monoclinic Mo₃Co₃Ge₂Si₂ (Pm, no. 6); r²SCAN+rVV10; formation energy per atom: -0.10 eV/atom
Al6P3As2Sb (C2), neutral P-on-As antisite, 36-atom cell; HSE06@PBE; theoretical largest gap near E_F: 1.640 eV; theoretical occupied-unoccupied gap: 1.640 eV
orthorhombic NbCrP (niobium chromium phosphide) (Pnma, no. 62), zirconium on the niobium site, 25% Zr doping; PBE (remark: doubtful: the cell's symmetry or starting geometry may have kept it from a lower structure); density of electronic states g(E) within roughly 0.4 eV on either side of the Fermi level: 0.807 states/eV per atom; spin polarisation near the Fermi level: 24.20 %; total magnetization of the cell: 5.371 Bohr magnetons; largest local spin magnetic moment μ_spin: 1.300 Bohr magnetons
L10 NiCu(101), 10.0 Å thin film; MEAM (force field); surface energy γ: 1.33 J/m^2
zinc-blende GdO(110), 7.6 Å thin film; PBE (remark: not the ground state); ionization energy: 2.89 eV
hcp Cu (P6₃/mmc, no. 194); PBE; density of electronic states g(E) within roughly 0.2 eV on either side of the Fermi level: 0.334 states/eV per atom; mean Fermi speed: 9.582 10⁵ m/s
Ag(111), 7.2 Å thin film; SCC-DFTB (tight binding) (remark: doubtful: the differences between the cells may be largely numerical noise or rounding); density of electronic states g(E) within roughly 0.2 eV on either side of the Fermi level: 0.376 states/eV per atom
monoclinic ordered Cd₀.₅Zn₀.₅Se (Cm, no. 8); PBE; volume per atom: 27.2 Å³ per atom
tetragonal NaFeAs (sodium iron arsenide) (P4/nmm, no. 129), (100) face, 7.7 Å thin film; PET-OMat-S (machine-learned potential); surface energy γ: 0.67 J/m^2
tetragonal NaZnSb (sodium zinc antimonide) (P4/nmm, no. 129), (100) face, 4.5 Å thin film; PBE; theoretical smallest direct gap: 0.483 eV
tetragonal FeGe₂ (iron germanide) (I4/mcm, no. 140), (101) face, 9.4 Å thin film; PBE (remark: not the ground state); E_vac − E_F: 4.24 eV
GeO2 (C2/m), Nb substituting for Ge (5-fold site), 1 in 12; PBE; substitution energy E_sub: -3.02 eV